rhombohedral MnHfBr6 in R3, rhombohedral; r2SCAN+rVV10; density 5.00 g cm⁻³; formation energy with respect to competing phases -13 meV per atom; cohesive energy Ec 3.83 eV atom⁻¹
tetragonal AgCuHgGeTe4 in I-4, tetragonal; r2SCAN+rVV10; density 6.64 g cm⁻³; formation energy with respect to competing phases 8 meV per atom; cohesive energy Ec 2.87 eV atom⁻¹